Calculated properties

Formula  Space group  Case  Theory  Remark  ¹⁴N A-tensor eigenvalue of smallest magnitude [MHz]  Principal component of A(¹⁴N) with the second-largest magnitude [MHz]  Largest-magnitude principal value of the ¹⁴N hyperfine tensor [MHz]  Core polarisation term of the ¹⁴N isotropic HFCC [MHz]
wurtzite gallium nitride  P6₃mc, #186  Be_Ga center, charge 0, spin 1/2, about C3v symmetry, nucleus: N with 3 Ga at 1.94 Å, with the most spin  HSE06  -  -6.27  -6.27  104  -37.3
wurtzite aluminum nitride  P6₃mc, #186  Zn_Al–Hf_Al complex, charge +1, spin 1/2, about Cs symmetry, nucleus: N with 3 Al at 1.90 Å and 1 Zn at 2.19 Å, with the most spin  HSE06  -  -12.4  -12.4  75.2  -29.1
zircon-type hafnium silicate  -  N_O–N_O complex, charge +1, spin 1/2, about C1 symmetry, nucleus: N with 1 N at 1.37 Å, 1 Si at 1.78 Å and 1 Hf at 2.14 Å, part of the defect and with the most spin  HSE06  a lower, rearranged state exists  -2.45  -3.39  90.8  -30.9
hexagonal boron nitride  -  N_B–Be_B complex, at the measured lattice, charge 0, spin 1/2, about Cs symmetry, nucleus: N with 1 N at 1.34 Å, 1 B at 1.45 Å and 1 Be at 1.59 Å, 1.34 Å from the atom with the most spin  HSE06  -  -6.92  -7.45  22.9  -8.91
B1 magnesium oxide  -  Ti_Mg–N_O complex, charge 0, spin 1/2, about C4v symmetry, nucleus: N with 1 Ti at 1.89 Å and 5 Mg at 2.12 to 2.16 Å, part of the defect, 1.89 Å from the atom with the most spin  HSE06  -  -2.25  -4.09  -4.09  2.01
HfO2  Pca21  N on O's site next to N on O's site, charge +3, spin 1/2, on the O site with 3 Hf at a mean 2.10 Å and the O site with 4 Hf at a mean 2.18 Å, about C1 symmetry, nucleus: N with 1 N at 1.17 Å and 3 Hf at 2.24 to 2.70 Å, part of the defect and with the most spin  HSE06  the electron may be partly the host's own  -15.0  -16.7  60.6  -25.6
sinoite (disilicon dinitride oxide)  -  N_O–C_N complex, charge +1, spin 1/2, about C1 symmetry, nucleus: N with 1 C at 1.48 Å and 2 Si at 1.71 to 1.87 Å, part of the defect and with the most spin  HSE06  -  -3.17  -3.69  67.4  -23.5
bixbyite In2O3  Ia-3  N on O's site next to Zn on In's site, charge -1, spin 1/2, on the In site with 6 O at a mean 2.19 Å, about C1 symmetry, nucleus: N with 3 In at 2.11 to 2.16 Å, part of the defect and with the most spin  HSE06  -  -11.6  -12.0  105  -40.6